| Formula | Symmetry | System | Functional | Remark | Enthalpy of formation [eV/atom] |
|---|---|---|---|---|---|
| Ti-Ta-Cu compound Ti2TaCu3 | Cmmm, #65 | - | r2SCAN | - | 0.03 |
| iron aluminum germanide (Fe6AlGe) | P-6m2, #187 | moments aligned ferromagnetically | WC | doubtful: it includes the strain energy of another functional's geometry | -0.15 |